First-principles data

NaLiNb2O6 (space group R3, no. 146), +0.75% equibiaxial strain in (11-20) by MACE-MPA-0 (machine-learned potential) -> energy difference ΔE with respect to the unstrained lattice 0.741 meV per atom, mean biaxial stress (tension positive) 1.305 GPa
InAlO3 (space group R32) by LDA (remark: doubtful) -> directionally averaged hole effective mass (harmonic mean) 1.673 m_e